{"formula": "Ge8Te7Se", "sg": "R3m, no. 160", "case": "neutral Ge monovacancy (VGe), Wyck. 9b, frac. coords. 0.16 0.84 0.83, Ge-rich environment", "xc": "r2SCAN+rVV10", "ΔEf [eV]": 0.12}
{"formula": "Ca2MgAs2", "sg": "Cmc21", "case": "C on As's site, site 4a at 0 0.18 0.75", "xc": "r2SCAN+rVV10 with HSE06 band edges", "remark": "further charges may be stable", "300 K emission peak width (FWHM) for capture of a CBM electron by the 0 charge state [eV]": 0.33}
{"formula": "BaCu(SeO3)2", "sg": "C2/c, no. 15", "case": "(100) surface, O-terminated, with Se beneath, from the bulk band edges", "xc": "HSE06", "ionization potential [eV]": 6.95}
{"formula": "Cd8Te7Se", "sg": "F-43m, no. 216", "xc": "r2SCAN+rVV10 with HSE06 band edges", "p-type pinning energy E_pin(p) − E_VBM [eV]": -0.23, "EC − EF at the n-type dopability limit [eV]": -0.47}
{"formula": "scandium gallium nitride (Sc7Ga3N2)", "sg": "Cmmm, no. 65", "xc": "r²SCAN", "formation energy from the elements [eV/atom]": -1.14}
{"formula": "zircon-type thorium germanate", "case": "(101) surface, Th-terminated, with 2 O beneath", "xc": "r²SCAN", "outward displacement of the outermost Th atoms relative to the slab centre [angstrom]": -0.27}
{"formula": "β-Ga2O3", "sg": "C2/m", "case": "Li on Ga's site next to S on O's site", "xc": "HSE06", "remark": "Li_Ga–S_O(+6) may not be converged; shallow levels aren't counted", "highest stable q [e]": 6}
{"formula": "HfSiO4", "sg": "I41/amd", "case": "B on O's site", "xc": "HSE06", "remark": "further charges may be stable", "ε(3+/+) − Ev [eV]": 3.82, "Ec − ε(3+/+) [eV]": 3.41, "ε(+/−) − Ev [eV]": 4.61, "Ec − ε(+/−) [eV]": 2.62, "ε(−/2−) − Ev [eV]": 5.53, "Ec − ε(−/2−) [eV]": 1.71}
{"formula": "2H-silver cobalt oxide", "case": "(11-20) surface, AgCoO2-terminated, with AgCoO2 beneath, from the bulk band edges", "xc": "HSE06", "electron affinity [eV]": 3.31}
{"formula": "cesium silver hafnium telluride (CsAgHfTe3)", "sg": "P21/m, no. 11", "case": "Al-on-Hf substitution (AlHf), in the growth environment that most promotes this defect", "xc": "r2SCAN+rVV10 with HSE06 band edges", "defect formation energy ΔHD,q (q = 0, EF = EV) [eV]": 0.89, "defect formation energy ΔHD,q (q = -1, EF = EV) [eV]": 0.92}
{"formula": "platinum niobium sulfide (PtNb8S20)", "sg": "C2/m, no. 12", "xc": "r2SCAN+rVV10", "E_exf per unit area [meV/Å^2]": 21.4, "layer exfoliation energy (ΔE_exf) [meV/atom]": 58, "density of states D(EF) of the free-standing layer [per eV per atom]": 0.21, "single-layer work function Φ [eV]": 5.58, "layer thickness d (between outermost atomic centres) [angstrom]": 7.25}
{"formula": "Bi6GeTe10", "sg": "R-3m, no. 166", "case": "(0001) surface, Te-terminated, with Bi, Te, Bi, Te, Te, Bi, Te and Ge beneath, from the bulk band edges", "xc": "r2SCAN+rVV10", "ionization potential [eV]": 5.13}
{"formula": "Cd2ZnSe2S", "sg": "Cmc21, no. 36", "case": "Al-on-Zn substitution (AlZn), in the growth environment that most promotes this defect", "xc": "r2SCAN+rVV10 with HSE06 band edges", "midgap formation energy [eV]": -0.47}
{"formula": "magnesium cadmium zinc selenide (Mg2CdZnSe4)", "sg": "I-42m, no. 121", "case": "(001) surface, terminated by a half-occupied layer of Mg, with 2 Se beneath", "xc": "r2SCAN+rVV10", "surface energy [J/m2]": 0.89}
{"formula": "lanthanum gold oxide (LaAuO)", "sg": "P4/nmm, no. 129", "case": "Cl-on-O substitution (ClO), in the growth environment that most promotes this defect", "xc": "r2SCAN with HSE06 band edges", "remark": "The perfect crystal gains by a distortion that a defect or a carrier set off in another calculation, so it is probably unstable at 0 K, and these numbers are for the undistorted form", "defect formation energy ΔHD,q (q = +1, EF = EV) [eV]": 1.47, "defect formation energy ΔHD,q (q = 0, EF = EV) [eV]": 1.84}
{"formula": "SnO(SO4)", "sg": "C2/c", "case": "(010) surface, ending in 2 O over S, 2 O, O and 2 Sn, from the bulk band edges", "xc": "HSE06", "electron affinity [eV]": 7.21}
{"formula": "BaAs2", "sg": "Pc", "case": "(011) surface, ending in As over Ba, from the bulk band edges", "xc": "HSE06", "electron affinity [eV]": 3.14}
{"formula": "chalcopyrite ZnSiSb2", "case": "C-on-Sb substitution (CSb)", "xc": "r2SCAN+rVV10 with HSE06 band edges", "ε(0/−) − Ev [eV]": 0.01, "Ec − ε(0/−) [eV]": 1.16}
{"formula": "skutterudite cobalt triphosphide", "case": "As-on-P substitution (AsP), in the growth environment that most promotes this defect", "xc": "r2SCAN with HSE06 band edges", "defect formation energy ΔHD,q (q = 0, EF = EV) [eV]": 0.18}
{"formula": "titanium niobium oxide (TiNbO4)", "sg": "Cm, no. 8", "case": "(11-1) surface, O-terminated, with 2 O beneath and, on the other side, terminated by 3 O, with Nb beneath", "xc": "r²SCAN", "surface energy averaged over both terminations [J/m2]": 0.95, "average of the principal surface stresses (mean of both faces, tension positive) [N/m]": -0.6}
{"formula": "HgBeS2", "sg": "Pna21", "case": "S on Hg's site, in the growth that favours it most", "xc": "r2SCAN with HSE06 band edges", "defect formation energy ΔHD,q (q = +2, EF = EV) [eV]": 0.80, "defect formation energy ΔHD,q (q = +1, EF = EV) [eV]": 1.06, "defect formation energy ΔHD,q (q = 0, EF = EV) [eV]": 1.86, "defect formation energy ΔHD,q (q = -1, EF = EV) [eV]": 3.44, "defect formation energy ΔHD,q (q = -2, EF = EV) [eV]": 5.16}
{"formula": "cubic yttrium oxide", "sg": "Ia-3, no. 206", "case": "Zr–vacancy defect pair (ZrY–VO)", "xc": "HSE06", "spin magnetic moment in the +3 charge state [Bohr magnetons]": 0, "spin magnetic moment in the +2 charge state [Bohr magnetons]": 1, "spin magnetic moment in the +1 charge state [Bohr magnetons]": 0, "spin magnetic moment in the 0 charge state [Bohr magnetons]": 1, "spin magnetic moment in the -2 charge state [Bohr magnetons]": 1}
{"formula": "TbRhIn5 intermetallic", "sg": "P4/mmm, no. 123", "case": "(112) surface, terminated by 2 In, with TbRhIn beneath", "xc": "r²SCAN", "outward displacement of the outermost In atoms relative to the slab centre [angstrom]": 0.15}
{"formula": "tristrontium tungstate", "sg": "R-3, no. 148", "case": "O interstitial (O_i)", "xc": "r2SCAN with HSE06 band edges", "unpaired electron number in the q = +2 state": 0.00, "unpaired electron number in the q = +1 state": 1, "unpaired electron number in the q = 0 state": 0.00, "unpaired electron number in the q = -2 state": 0.00}
{"formula": "AgCu2PS4", "sg": "I-42m, no. 121", "case": "(001) surface, terminated by a half-occupied layer of Cu, with 2 S beneath, from the bulk band edges", "xc": "HSE06", "ionization potential [eV]": 5.62}
{"formula": "L12 FeNi3", "sg": "Pm-3m", "case": "dilute Sb solute", "xc": "r²SCAN", "remark": "it replaces Fe; with a chemical potential of -0.51 eV for the replaced atom", "enthalpy of solution from the pure element [eV]": 0.10}
{"formula": "HTeO3", "sg": "Pna21, no. 33", "case": "N-on-O substitution (NO), Wyck. 4a, frac. coords. 0.23 0.0 0.68", "xc": "HSE06", "ε(+/0) − Ev [eV]": 0.75, "Ec − ε(+/0) [eV]": 3.21, "ε(0/−) − Ev [eV]": 1.02, "Ec − ε(0/−) [eV]": 2.94}
{"formula": "BaSrZnAl intermetallic", "sg": "R3m, no. 160", "xc": "r2SCAN+rVV10", "minimum Zn–Al interatomic distance [angstrom]": 2.61, "minimum Sr–Zn interatomic distance [angstrom]": 3.35, "minimum Ba–Al interatomic distance [angstrom]": 3.51}
{"formula": "Cd0.125Zn0.875GeP2", "sg": "I-42d, no. 122", "case": "randomly substituted solid solution", "xc": "r²SCAN", "average nearest-neighbor distance d(Cd–P) [angstrom]": 2.51, "average nearest-neighbor distance d(Zn–P) [angstrom]": 2.37}
{"formula": "SrIrIn4 intermetallic", "sg": "Pmma, no. 51", "case": "(101) surface, Sr-terminated, with In beneath", "xc": "r²SCAN", "E_vac − EF [eV]": 3.21}
{"formula": "zirconium niobium oxide (ZrNbO4)", "sg": "I41md, no. 109", "case": "(101) surface, O-terminated, with NbO2, O and Nb beneath", "xc": "r²SCAN", "E_vac − EF [eV]": 4.31}
{"formula": "ScAlTeO6", "sg": "P-31c, no. 163", "case": "Al-on-Te antisite defect (AlTe)", "xc": "r2SCAN with HSE06 band edges", "remark": "further charges may be stable", "ε(2−/3−) − Ev [eV]": 2.45, "Ec − ε(2−/3−) [eV]": 2.84}